Computed values

[vdW-DF2] Hf4Si2AsPTe4 (space group I-42m): density of states within about 0.4 eV of the Fermi level = 0.251 states/eV per atom